Calculated properties

MnMoV2 (P4/mmm), Fe substitutional on Mn, 1 in every 8 substituted | HSE06 | density of electronic states g(E) within roughly 0.4 eV on either side of the Fermi level 0.446 states/eV per atom
Ga2Hf2Pt (C2/m), Y substitutional on Hf (10-fold site), 1 in every 12 substituted | PBEsol | density of electronic states g(E) within roughly 0.4 eV on either side of the Fermi level 0.598 states/eV per atom
Mo2Ru3Si3Ge2 (P2/m), neutral Ge vacancy, 30-atom cell | LDA | density of electronic states g(E) within roughly 0.4 eV on either side of the Fermi level 0.539 states/eV per atom
Hf3S5Te3Zr (P3m1), neutral native S interstitial, 48 atoms per supercell | rVV10 | density of electronic states g(E) within roughly 0.4 eV on either side of the Fermi level 0.240 states/eV per atom
Si2Ta2Zr (P4/mbm), W substitutional on Zr, 1 in every 6 substituted | HISS | density of electronic states g(E) within roughly 0.4 eV on either side of the Fermi level 0.307 states/eV per atom
Ag7Cu (I4/mmm) | r2SCAN+rVV10 | density of electronic states g(E) within roughly 0.4 eV on either side of the Fermi level 0.265 states/eV per atom
CoAlSi (P21/m), Cu substituting for Co, 1 in 12 | PBEsol | density of electronic states g(E) within roughly 0.4 eV on either side of the Fermi level 0.456 states/eV per atom
CrMn3Ta2 (R-3m), Zn substitutional on Mn, doped with 16.7% zinc | PBEsol | density of electronic states g(E) within roughly 0.4 eV on either side of the Fermi level 1.113 states/eV per atom | spin polarization near the Fermi level 2.95 %
TaS2 (R-3m) | optB88-vdW | density of electronic states g(E) within roughly 0.4 eV on either side of the Fermi level 0.467 states/eV per atom
In6MgZr5 (P-1), Sc substitutional on Zr (next to 8 In, 1 Mg and 3 Zr), 1 in every 10 substituted | HSE06 | density of electronic states g(E) within roughly 0.4 eV on either side of the Fermi level 0.443 states/eV per atom
La3Ni7Pd2 (C2/m), Co substitutional on Pd, 1 in every 6 substituted | r2SCAN+rVV10 | density of electronic states g(E) within roughly 0.4 eV on either side of the Fermi level 0.725 states/eV per atom | spin polarization near the Fermi level -12.22 % | net spin magnetisation per cell 2.808 μ_B | largest local spin magnetic moment μ_spin 1.848 μ_B
AgBaMg (I4/mmm), neutral Ag monovacancy, 30 atoms per supercell | r2SCAN+SOC | density of electronic states g(E) within roughly 0.4 eV on either side of the Fermi level 0.746 states/eV per atom
InNi3 (Pm-3m) | r2SCAN | density of electronic states g(E) within roughly 0.4 eV on either side of the Fermi level 0.743 states/eV per atom | spin polarization near the Fermi level -52.41 % | largest local spin magnetic moment μ_spin 0.340 μ_B
Mo2N3Nb (P6322) | v2-sregTM | density of electronic states g(E) within roughly 0.4 eV on either side of the Fermi level 0.456 states/eV per atom
PdPt2Zn3Zr3 (P31m), neutral N at an interstitial site, 27 atoms per supercell | WC | density of electronic states g(E) within roughly 0.4 eV on either side of the Fermi level 0.595 states/eV per atom
LaNb2Ni9 (C2/m), neutral Nb monovacancy, 36 atoms per supercell | PBEsol | density of electronic states g(E) within roughly 0.4 eV on either side of the Fermi level 1.116 states/eV per atom
Ba3Ir3NiRu2Sb6 (F222) | r2SCAN+rVV10 | density of electronic states g(E) within roughly 0.4 eV on either side of the Fermi level 0.571 states/eV per atom
Hf3N8TiZr4 (Cm) | BEEF-vdW | density of electronic states g(E) within roughly 0.4 eV on either side of the Fermi level 0.346 states/eV per atom
Mo6Ta2Ti (P-31m), Cr substitutional on Mo, 1 in every 18 substituted | r2SCAN+rVV10 | density of electronic states g(E) within roughly 0.4 eV on either side of the Fermi level 0.670 states/eV per atom
Ge4HfNi2Zr (P4mm) | GAM | density of electronic states g(E) within roughly 0.4 eV on either side of the Fermi level 0.590 states/eV per atom
MgIn2P2 (P63/mmc) | r2SCAN | density of electronic states g(E) within roughly 0.4 eV on either side of the Fermi level 0.043 states/eV per atom
MoN3Ta2 (Pmc21), neutral N monovacancy (next to 4 Mo and 1 Ta), 24 atoms per supercell | r2SCAN | density of electronic states g(E) within roughly 0.4 eV on either side of the Fermi level 0.300 states/eV per atom
Ca4In3 (R-3), neutral Ca monovacancy (next to 8 Ca and 6 In), 28 atoms per supercell | BLYP | density of electronic states g(E) within roughly 0.4 eV on either side of the Fermi level 0.591 states/eV per atom
L12 FePd3 | LDA | density of electronic states g(E) within roughly 0.4 eV on either side of the Fermi level 1.159 states/eV per atom | spin polarization near the Fermi level -53.70 % | largest local spin magnetic moment μ_spin 3.117 μ_B; vs observed: ordered moment = 2.73 μB (Cu3Au type, for Fe, 300 K, neutron diffraction and magnetization)
Mo3TaW8 (C2/m) | r2SCAN | density of electronic states g(E) within roughly 0.4 eV on either side of the Fermi level 0.442 states/eV per atom
MgY2ScC (P4/mmm), Hf substituting for Sc, 1 in 6 | PBEsol | density of electronic states g(E) within roughly 0.4 eV on either side of the Fermi level 0.864 states/eV per atom
Al8CaFe4 (C2/m), neutral B at an interstitial site, 26 atoms per supercell | HSE06 | density of electronic states g(E) within roughly 0.4 eV on either side of the Fermi level 0.290 states/eV per atom | spin polarization near the Fermi level -23.22 % | net spin magnetisation per cell 17.37 μ_B | largest local spin magnetic moment μ_spin 2.545 μ_B
Al10MoW (P312), neutral antisite W on the Al sublattice (site 2 of 5), 36 atoms per supercell | BEEF-vdW | density of electronic states g(E) within roughly 0.4 eV on either side of the Fermi level 0.299 states/eV per atom
corundum-type O3Ti2 (R-3c), Li substitutional on Ti, 1 in every 16 substituted | GFN1-xTB (tight binding) | density of electronic states g(E) within roughly 0.4 eV on either side of the Fermi level 1.649 states/eV per atom
Mo3Nb2Ta (Cmmm) | BEEF-vdW | density of electronic states g(E) within roughly 0.4 eV on either side of the Fermi level 0.774 states/eV per atom
Ba3SrRu2O9 (P-3m1), Co substituting for Ru, 1 in 6 | r2SCAN | density of electronic states g(E) within roughly 0.4 eV on either side of the Fermi level 0.333 states/eV per atom | spin polarization near the Fermi level 71.26 % | net spin magnetisation per cell 19 μ_B | largest local spin magnetic moment μ_spin 3.162 μ_B
Sc4Ge2O (I4/mmm), Sn substituting for Ge, 1 in 10 | PBEsol | density of electronic states g(E) within roughly 0.4 eV on either side of the Fermi level 0.769 states/eV per atom